Simulation summary

crystal  space group  case  theory  remark  substitution energy [eV]
MgAg$_{2}$SiS$_{4}$  I-42m  point defect $\mathrm{Bi_{Si}}$, 1 of 4 replaced  HSE  doubtful: it includes the strain energy of another functional's geometry  3.01
bcc iron  -  point defect $\mathrm{Li_{Fe}}$, 1 of 32 replaced  GGA-PBEsol  -  1.10